Simulation summary

With r2SCAN meta-GGA, we obtain for Ti-site Si at the (131) twin boundary in the C54 phase of TiSi2 (substituting for Ti 2.6 Å from the boundary plane, one antisite atom per 0.73 nm², with a the shortest axis and c the longest) (remark: not checked against measurements) a segregation energy relative to a substitutional site in bulk TiSi2 (negative = favorable segregation) of -0.22 eV.